According to SOGGA, Nb₂MgS₄ (space group Pnnm) (remark: doubtful) has an electron effective mass of 0.52 electron masses.

At the r2SCAN+rVV10 level, C₆H₄BCl₃N₂Se (space group C2/m) (at 6 GPa) shows an electron effective mass of 2.28 electron masses.

At the revTPSS level, Sc₂SnSe₂Te₂ (space group C2) (C2 order) shows an electron effective mass of 0.45 electron masses.

At the DFT (PBEsol) level, TiZnCu₂S₂Se₂ (space group P1) shows an electron effective mass of 0.73 electron masses.

At the HSE06 hybrid DFT level, B₈P₆SbAs (space group Amm2) shows an electron effective mass of 0.29 electron masses.

According to DFT-LDA, C12H24N2S2 (space group P-1) (at 3 GPa) has an electron effective mass of 3.18 electron masses.

According to DFT (PBEsol), double perovskite NbLaCa₂O₆ has an electron effective mass of 1.11 electron masses.

At the HSE06 hybrid DFT level, La₂MgO₄ (space group Cmce) (on the lattice of MgIn2O4) shows an electron effective mass of 0.65 electron masses.

According to DFT-LDA, BiCa₂NaO₅ (space group Immm) has an electron effective mass of 0.50 electron masses.

According to HSE06 hybrid DFT, GaSeS (space group Pmna) has an electron effective mass of 0.53 electron masses.

According to HSE06+D3(BJ), CH₇P₇O₄ (space group Pc) has an electron effective mass of 2.46 electron masses.

According to DFT (PBEsol), ZrNa₂F₆ (space group P3̄1m) (remark: doubtful) has an electron effective mass of 5.95 electron masses.

According to OFR2, C₄H₁₀N₄Se₂ (space group P2₁/c) has an electron effective mass of 1.04 electron masses.

At the LDA+U level, LiLa2FeO6 (space group R-3) (+1.5% uniaxial strain along [0001]) (remark: not the ground state) shows an electron effective mass of 1.39 electron masses.

According to GLLB-SC, zinc-blende BeSe has an electron effective mass of 0.35 electron masses.

According to HLE17, CsNa2TaTeSe3 (space group Cm) has an electron effective mass of 1.14 electron masses.

According to r2SCAN meta-GGA, TiAg₃F₇ (space group R3m) has an electron effective mass of 0.68 electron masses.

At the EV93 level, C₇H₈S (space group P2₁) (+2.4% biaxial strain in the (010) plane) shows an electron effective mass of 1.76 electron masses.

According to r2SCAN+SOC, YLi₃As₂ (space group P3̄m1) (on the lattice of Li3AcAs2) has an electron effective mass of 0.42 electron masses.

At the HSE06 hybrid DFT level, TaCs₃Se₄ (space group I4̄2m) shows an electron effective mass of 0.85 electron masses.

At the r2SCAN meta-GGA level, CrCs₃O₈ (space group I4̄2m) (remark: doubtful) shows an electron effective mass of 6.24 electron masses.

At the LMBJ level, Zn₂HgCdS₄ (space group Pm) shows an electron effective mass of 0.26 electron masses.

At the r2SCAN meta-GGA level, Na₃PO₄ (space group I4̄2m) shows an electron effective mass of 0.51 electron masses.

According to mBJ, Be2Cd3SSe4 (space group I-4m2) (-3% biaxial strain in the (001) plane) has an electron effective mass of 0.23 electron masses.

According to r2SCAN+rVV10, C₈H₈N₂O₂ (space group C2/c) (at 3 GPa) has an electron effective mass of 1.59 electron masses.

At the r2SCAN meta-GGA level, B2GaAl2N5 (space group I-4m2) shows an electron effective mass of 0.42 electron masses.

At the HSE06 hybrid DFT level, LiLuNiPb (space group F-43m) shows an electron effective mass of 0.46 electron masses.

At the HSE06 hybrid DFT level, BiCsTe₂ (space group R3m) shows an electron effective mass of 0.16 electron masses.

At the r2SCAN+rVV10 level, W₃Se₂Te₄ (space group P3m1) (+0.8% uniaxial strain along [1-100]) shows an electron effective mass of 0.43 electron masses.

At the LAK level, chalcopyrite MgSiP₂ (space group I4̄2d) (-1.5% uniaxial strain along [110]) shows an electron effective mass of 0.36 electron masses.

At the vdW-DF-C09 level, As₂SSe₂ (space group R3̄m) shows an electron effective mass of 0.13 electron masses.

According to rVV10, C₁₈H₁₆N₄O₂ (space group P1̄) (remark: doubtful) has an electron effective mass of 4.77 electron masses.